DFT results

Calculations on an O atom (bonded to 1 In and 3 Zn; 3.35 Å from the defect) at interstitial H (charge +1; as a hydroxyl; nearest metals Zn at 2.5 Å, In at 2.6 Å, Zn at 2.6 Å, In at 2.8 Å and In at 3.0 Å) in low-density a-InGaZnO<sub>4</sub> model with ρ = 4.75 g·cm⁻³ with r²SCAN (remark: such values missed their lab check; a learned potential made the glass) yield a quadrupole coupling C_Q of ¹⁷O of -3.00 MHz and a field-gradient asymmetry η of 0.81.